Calculated properties

formula  symmetry  case  theory  remark  photon energy at α = 1 × 10⁴ cm⁻¹ [eV]
La3Al5O12  Ia-3d  gap: HSE06, wavelength: 589, thickness: 500  r2SCAN with independent particles and HSE06's gap, where absorption reaches 1 per μm  0.71 eV above the gap  5.95
Ca3GeO  Pnma  gap: HSE06, wavelength: 589, thickness: 500  r2SCAN+rVV10 with independent particles and HSE06's gap, where absorption reaches 1 per μm  -  0.66
BaSb2O6  P-31m  gap: HSE06, wavelength: 589, thickness: 500  r2SCAN with independent particles and HSE06's gap, where absorption reaches 1 per μm  by direct transitions alone, 0.50 eV above the indirect gap  5.43
triclinic Hg3Cd8SnS12  P1, No. 1  gap: HSE06, wavelength: 589, thickness: 500  r2SCAN with independent particles and HSE06's gap, where absorption reaches 1 per μm  by direct transitions alone, 0.39 eV above the indirect gap  1.60
tetragonal GeSe2  P42/nmc, No. 137  gap: HSE06, wavelength: 589, thickness: 500  r2SCAN with independent particles and HSE06's gap, where absorption reaches 1 per μm  by direct transitions alone, 0.18 eV above the indirect gap  1.33
orthorhombic Tl2SeO4  Pnma, No. 62  gap: G0W0, wavelength: 589, thickness: 500  r2SCAN+rVV10 with independent particles and G0W0's gap, where absorption reaches 1 per μm  -  5.50
cubic TiV2O4  Fd-3m, No. 227  gap: own, wavelength: 589, thickness: 500  r2SCAN+U with independent particles and r2SCAN+U's gap, where absorption reaches 1 per μm  by direct transitions alone, 0.12 eV above the indirect gap  1.44
CsCuO  Cmcm  gap: HSE06, wavelength: 589, thickness: 500  r2SCAN with independent particles and HSE06's gap, where absorption reaches 1 per μm  by direct transitions alone, 0.07 eV above the indirect gap  2.47
monoclinic CsTlO  C2/m, No. 12  gap: HSE06, wavelength: 589, thickness: 500  r2SCAN with independent particles and HSE06's gap, where absorption reaches 1 per μm  by direct transitions alone, 0.42 eV above the indirect gap  2.61
defect chalcopyrite MnGa2S4  -  gap: HSE06, wavelength: 589, thickness: 500  r2SCAN with independent particles and HSE06's gap, where absorption reaches 1 per μm  -  3.57
MgMnTe2  P-4m2  gap: HSE06, wavelength: 589, thickness: 500  r2SCAN+rVV10 with independent particles and HSE06's gap, where absorption reaches 1 per μm  -  3.28
tetragonal K2CaH4  I4/mmm, No. 139  gap: HSE06, wavelength: 589, thickness: 500  r2SCAN with independent particles and HSE06's gap, where absorption reaches 1 per μm  by direct transitions alone, 0.08 eV above the indirect gap  4.64
Ga7SbSe20  Cm  gap: HSE06, wavelength: 589, thickness: 500  r2SCAN with independent particles and HSE06's gap, where absorption reaches 1 per μm  by direct transitions alone, 0.27 eV above the indirect gap  1.84
monoclinic Ag4HgGe2S7  Cc, No. 9  gap: HSE06, wavelength: 589, thickness: 500  r2SCAN with independent particles and HSE06's gap, where absorption reaches 1 per μm  -  1.72
monoclinic Tl3LaO6  P21/m, No. 11  gap: HSE06, wavelength: 589, thickness: 500  r2SCAN with independent particles and HSE06's gap, where absorption reaches 1 per μm  by direct transitions alone, 0.22 eV above the indirect gap  1.47
rhombohedral KLaS2  R-3m, No. 166  gap: HSE06, wavelength: 589, thickness: 500  r2SCAN with independent particles and HSE06's gap, where absorption reaches 1 per μm  by direct transitions alone, 0.30 eV above the indirect gap  3.82
orthorhombic Ag7CuCr8Hf8S32  Fmm2, No. 42  gap: HSE06, wavelength: 589, thickness: 500  r2SCAN with independent particles and HSE06's gap, where absorption reaches 1 per μm  -  1.68
orthorhombic CdSnO3  Pnma, No. 62  gap: HSE06, wavelength: 589, thickness: 500  r2SCAN with independent particles and HSE06's gap, where absorption reaches 1 per μm  0.72 eV above the gap  3.34
rhombohedral MgInGaO4  R3m, No. 160  gap: HSE06, wavelength: 589, thickness: 500  r2SCAN with independent particles and HSE06's gap, where absorption reaches 1 per μm  by direct transitions alone, 0.19 eV above the indirect gap  3.94
tetragonal Rb4ZrTe4  P42/nmc, No. 137  gap: HSE06, wavelength: 589, thickness: 500  r2SCAN with independent particles and HSE06's gap, where absorption reaches 1 per μm  -  3.14
YVO4  I41/amd  gap: HSE06, wavelength: 589, thickness: 500  r2SCAN with independent particles and HSE06's gap, where absorption reaches 1 per μm  0.36 eV above the gap  4.85
Ruddlesden–Popper Sr3Ti2O7  -  gap: HSE06, wavelength: 589, thickness: 500  r2SCAN with independent particles and HSE06's gap, where absorption reaches 1 per μm  by direct transitions alone, 0.35 eV above the indirect gap  3.82
triclinic Ca2V2O7  P-1, No. 2  gap: HSE06, wavelength: 589, thickness: 500  r2SCAN with independent particles and HSE06's gap, where absorption reaches 1 per μm  by direct transitions alone, 0.11 eV above the indirect gap  4.67
cubic ordered In0.75Ga0.25P  P-43m, No. 215  gap: HSE06, wavelength: 589, thickness: 500  r2SCAN with independent particles and HSE06's gap, where absorption reaches 1 per μm  -  1.62
Ca8HgZnFe6Si16O48  C2  gap: HSE06, wavelength: 589, thickness: 500  r2SCAN+U with independent particles and HSE06's gap, where absorption reaches 1 per μm  1.52 eV above the gap  4.36
rhombohedral ScIn(BO3)2  R-3, No. 148  gap: HSE06, wavelength: 589, thickness: 500  r2SCAN with independent particles and HSE06's gap, where absorption reaches 1 per μm  by direct transitions alone, 0.33 eV above the indirect gap  6.31
trigonal ordered Mg0.5Zn0.5O  P3m1, No. 156  gap: HSE06, wavelength: 589, thickness: 500  r2SCAN with independent particles and HSE06's gap, where absorption reaches 1 per μm  -  3.54
monoclinic HfW2O8  C2/c, No. 15  gap: HSE06, wavelength: 589, thickness: 500  r2SCAN with independent particles and HSE06's gap, where absorption reaches 1 per μm  -  5.30
tetragonal Ba2HfS4  I4/mmm, No. 139  gap: G0W0, wavelength: 589, thickness: 500  r2SCAN with independent particles and G0W0's gap, where absorption reaches 1 per μm  by direct transitions alone, 0.32 eV above the indirect gap  2.39
tetragonal ordered Mg0.5Cd0.5Se  P-4m2, No. 115  gap: HSE06, wavelength: 589, thickness: 500  r2SCAN with independent particles and HSE06's gap, where absorption reaches 1 per μm  -  2.48
hexagonal Zn2GaO2N  P63mc, No. 186  gap: HSE06, wavelength: 589, thickness: 500  r2SCAN with independent particles and HSE06's gap, where absorption reaches 1 per μm  -  2.48
TlBC4N4  I41/a  gap: G0W0, wavelength: 589, thickness: 500  r2SCAN+rVV10 with independent particles and G0W0's gap, where absorption reaches 1 per μm  -  8.05